DFT results

| Compound | Symmetry | Functional | Result |
|---|---|---|---|
| N2Sn2Ti3V | #156 | DFT-r2SCAN | shortest V–N distance 2.05 Å; shortest Ti–N distance 2.09 Å; shortest V–Sn distance 2.87 Å; shortest Ti–Sn distance 2.94 Å |
| BaPuN2 | P63/mmc | DFT-r2SCAN | formation energy per atom -1.20 eV atom⁻¹ |
| AuLaPd6 | #123 | DFT-r2SCAN | La 5d partial density of states at the Fermi level per eV per La atom 0.26; La 4f partial density of states at the Fermi level per eV per La atom 0.022; Pd 4d partial density of states at the Fermi level per eV per Pd atom 0.58; Au 5d partial density of states at the Fermi level per eV per Au atom 0.20 |
| Al2IrRh | #225 | DFT-r2SCAN | N(E_F) including spin-orbit coupling 0.30 per eV per atom; atomization energy per atom with SOC 5.80 eV atom⁻¹ |
| ordered Mg0.8Zn0.2 | #87 | DFT-r2SCAN | shortest Mg–Zn distance 2.83 Å |
| Sn4S5 | I4/m | DFT-HSE06 | theoretical energy band gap 0.00 eV |
| Au5GaMn | #63 | DFT-r2SCAN | formation energy per atom -0.15 eV atom⁻¹ |
| K2Mg(H2P2O7)2·2H2O | #2 | DFT-r2SCAN | hydrostatic pressure coefficient of the energy gap 135 meV/GPa; theoretical band gap volume deformation potential -3.09 eV; theoretical slope of the minimum direct gap vs. ln(V/V_0) -2.68 eV; inverse volume compressibility 22.9 GPa |
| NiTe6O13 | R-3 | r2SCAN+U | V_zz(Ni) 0.95 ×10²¹ V/m²; quadrupole asymmetry parameter for nickel 0.00; Ni quadrupolar coupling constant C_Q (absolute value) 3.71 MHz; max. NQR freq. (Ni) 1.85 MHz |
| tricobalt tellurate | #15 | r2SCAN+U shifted to the HSE06 gap | E_onset (direct absorption, α = 1/μm) 3.43 eV; theoretical absorption onset relative to the band gap 0.65 eV; E_onset (direct absorption, α = 10/μm) 4.25 eV; α at 589 nm (direct transitions only) 0.00 per μm; ideal solar cell efficiency η (thickness L = 0.5 μm, direct absorption) 2.0 % |
| Al4LaPd2Rh | #166 | DFT-r2SCAN | formation energy per atom -0.86 eV atom⁻¹ |
| CaH4Rb2 | #139 | DFT-r2SCAN | density-of-states mass of conduction electrons 3.1 m_e; conduction-band effective DOS at 300 K 1.4e+20 cm^-3; energy separation to the next conduction band 1.07 eV; m_h* 2.2 m_e; hole DOS mass m_dh 7.8 m_e; 300 K effective density of valence-band states N_V 5.5e+20 cm^-3 |